Calculated properties

Calculations on substitutional Mn on the Co site (MnCo) (next to 8 Co and 4 Cu) in Co5NiCu2 (Pmm2) (1/20 substitution) with PBEsol yield a DOS near E_F (about ±0.4 eV) of 1.116 states/eV per atom, a spin polarization around the Fermi energy of -58.10 %, a net μ_spin per cell of 35.44 μB and a maximum spin magnetic moment on a single atom of 2.760 μB.
Calculations on TaNb2MoS8 (Cm) with rVV10 yield a DOS near E_F (about ±0.4 eV) of 0.607 states/eV per atom.